SevenNet-l3i5 (machine-learned potential) run on AlSb (I-4m2, tetragonal), (1 0 0) face, 5.5 Å film finished: surface energy per unit area = 0.23 J/m^2